First-principles data

compound  symmetry  functional  result
SnSiO4  Cmmm  HISS  theoretical bandgap 5.42 eV
Ge6SiC  R3m  HSE06 hybrid DFT  density of electronic states g(E) within roughly 0.2 eV on either side of the Fermi level 0.056 states/eV per atom